Computed values

HSE predicts that a carbon-for-sulfur substitution next to a sulfur-site vacancy in 2H-molybdenum(IV) sulfide (space group P6_3/mmc, No. 194) has a binding energy (positive if they attract) (C_S(0) + v_S(0) → C_S–v_S(0)) of 1.36 eV, a binding energy (positive if they attract) (C_S(-1) + v_S(0) → C_S–v_S(-1)) of 1.17 eV and a binding energy (positive if they attract) (C_S(-1) + v_S(-1) → C_S–v_S(-2)) of 0.65 eV.

r²SCAN gives IrSm3O7 (12-1) (space group Pm, No. 6) (outermost layer O, subsurface O and O) a mean surface energy of 1.14 J/m² and a mean tensile surface stress averaged over directions of 1.4 N/m.

r²SCAN predicts that PtNi2 (001) (space group C2/m, No. 12) (outermost layer half a layer of Ni, subsurface Ni and Pt) has an outer atoms move out from slab middle (Ni) of -0.29 Å.

HSE predicts that Ga on Cd's site next to a vacancy of Te in zinc-blende CdTe (space group F-43m) has a transition level above valence band (+3/+1) of 0.45 eV, a transition level below conduction band (+3/+1) of 1.06 eV, a transition level above valence band (+1/-1) of 1.41 eV and a transition level below conduction band (+1/-1) of 0.10 eV.

HSE gives the (100) surface of K4Na2Si6O15 (space group C2/c) (ending in half a plane of K over O, from the bulk band edges) an electron affinity of 0.08 eV.

HSE predicts that hydrogen in an interstitial position in ZnBaAsF (space group P4/nmm, No. 129) has a transition level above valence band (+1/0) of 0.99 eV and a transition level below conduction band (+1/0) of 0.01 eV.

r²SCAN predicts that Ba2F5 (010) (space group Ibam, No. 72) (outermost layer F, subsurface Ba) has an outer atoms move out from slab middle (F) of -0.14 Å.

r²SCAN gives a neutral oxygen-site vacancy in Nb13CuO33 (space group C2/m, No. 12) (4i site at (0.03, 0, 0.62), O-rich conditions) a formation energy of 3.52 eV.

HSE predicts that vacancy-mediated zirconium diffusion on the hafnium sublattice in polar orthorhombic hafnium dioxide (net charge -4) (remark: The r2SCAN search in 96 sites also met a path whose top is at only about 2.3 eV) has a migration barrier (within the (0 1 0) plane) of 2.79 eV and a top of the highest hop in which the guest moves of 2.80 eV.

HSE predicts that a lanthanum-for-aluminum substitution next to an aluminum-site vacancy in alpha-aluminium oxide (remark: La_Al–v_Al can rearrange into a lower defect; v_Al can rearrange into a lower defect) has a binding energy (positive if they attract) (La_Al(0) + v_Al(-1) → La_Al–v_Al(-1)) of 2.00 eV.

r²SCAN with HSE06 band edges predicts that C on P's site in chalcopyrite ZnSnP2 (space group I-42d) has a transition level above valence band (0/-1) of 0.04 eV and a transition level below conduction band (0/-1) of 1.63 eV.

r²SCAN+rVV10 predicts that a neutral platinum-site vacancy in PtBaSb (space group P-6m2, No. 187) (Pt-rich) has a unrelaxed formation energy of 1.15 eV and a change of net moment of 0.0 μB.

r²SCAN with HSE06 band edges gives a chlorine-for-sulfur substitution in CuYS2 (space group Pnma, No. 62) (direct coordinates 0.3 0.25 0.26, Wyckoff symbol 4c) (remark: further charges may be stable) a transition level above valence band (+1/-1) of 2.57 eV and a transition level below conduction band (+1/-1) of 0.09 eV.

r²SCAN gives the (112) surface of Sr2Cu3O4Br2 (space group I4/mmm) (ending in Sr over CuO2Br2, from the bulk band edges) an ionization energy of 3.79 eV.

r²SCAN predicts that PtIrNiTi (010) (space group Pmmm, No. 47) (outermost layer NiIr, subsurface TiPt) has a work function of 4.73 eV.

r²SCAN+rVV10 with HSE06 band edges gives Cr on Li's site in LiCaYBr6 (space group P-31c) a transition level above valence band (+2/+1) of 1.45 eV, a transition level below conduction band (+2/+1) of 3.76 eV, a transition level above valence band (+1/0) of 3.16 eV and a transition level below conduction band (+1/0) of 2.06 eV.

HSE gives the (001) surface of Ag2S2O7 (space group P-1) (ending in O over Ag, from the bulk band edges) an electron affinity of 3.24 eV.

HSE predicts that the (001) surface of CoInTiS3 (space group P21/m) (ending in S over TiS, from the bulk band edges) has an electron affinity of 4.59 eV.

r²SCAN predicts that IrNi8 (100) (space group I4/mmm, No. 139) (outermost layer 3 Ni, subsurface Ni2Ir) has a moment within spheres of topmost atoms (Ni) of 0.98 μB and a moment within spheres of topmost atoms (Ir) of 0.87 μB.

r²SCAN+rVV10 gives the (001) surface of PdH2S4O14 (space group P21/c) (ending in O over O and O) an outer atoms move out from slab middle (O) of 0.01 Å.

r²SCAN gives the (110) surface of Sr2CoN2 (space group I4/mmm) (ending in Sr2CoN2 over Sr2CoN2, from the bulk band edges) an electron affinity of 2.92 eV.

r²SCAN+rVV10 predicts that ScBiCl6 (space group C2, No. 5) has a layer thickness between outermost nuclei of 2.91 Å, a layer spacing in the crystal of 5.87 Å and a shortest contact between layers of 3.58 Å.

r²SCAN with HSE06 band edges gives a nitrogen-for-oxygen substitution in NASICON-type rubidium zirconium phosphate (36f position, fractional coordinates 0.05, 0.21, 0.2, synthesis conditions most favouring the defect) a formation energy with Fermi level in mid gap of 1.88 eV.

r²SCAN predicts that the (100) surface of rock-salt YP (space group Fm-3m) (ending in YP over YP) has an outer atoms move out from slab middle (Y) of -0.10 Å and an outer atoms move out from slab middle (P) of 0.04 Å.